DFT results

According to HSE06, SrCa5Sb4 (C2/m) has a computed VBM–CBM gap of 0.83 eV.

According to HSE06, monoclinic Bi2FeHfO6 (P2_1/c, No. 14) has a largest absolute integrated magnetization in any Fe atomic sphere of 3.47 μ_B.

At the HSE06 level, trigonal F9PbTl3Zn2 (P-3m1, No. 164) shows a computed smallest direct band-gap energy Eg,dir of 4.93 eV, a computed Eg (with SOC) of 4.67 eV and a computed minimum vertical band gap in the presence of SOC of 4.67 eV.

At the r2SCAN level, cubic Fe4MgV (F-43m, No. 216) shows an average volume per atom of 13.4 A^3/atom.

According to r2SCAN, ScRh2In (P4/mmm) has an imaginary part of the interband dielectric function at 0.5 eV of 17, an imaginary part of the interband dielectric function at 0.75 eV of 45, an imaginary part of the interband dielectric function at 1 eV of 59, an imaginary part of the interband dielectric function at 1.25 eV of 36, an imaginary part of the interband dielectric function at 1.5 eV of 26 and an imaginary part of the interband dielectric function at 2 eV of 20.

At the r2SCAN+rVV10 level, monoclinic CaCl8Na2Ru (P2/m, No. 10) shows a CBM effective mass of 13.00 mₑ.

At the r2SCAN level, Cs2K2Cd3O5 (P-1) shows a first-neighbor distance r(Cd–O) of 2.15 Å, a first-neighbor distance r(K–O) of 2.64 Å and a first-neighbor distance r(Cs–O) of 2.84 Å.

At the r2SCAN level, tetragonal Nb3Ru4V (P4/mmm, No. 123) shows a mean Nb Bader volume of 13.5 Å^3, a mean V Bader volume of 9.1 Å^3 and a mean Ru Bader volume of 18.0 Å^3.